HSE run on V_O+F near the interface of Al2O3 and In-terminated InP(001), 0.1 Å into the amorphous Al2O3 from interface 1, the upper cation-terminated (001) face of InP against Al2O3 (remark: one site in one model; includes a wider rearrangement of the stack; a lower structure may be missing; not checked against measurements) finished: F binding energy, EF at the top of the InP valence band, reference interstitial F 5.8 Å into amorphous Al2O3, positive when bound = 3.46 eV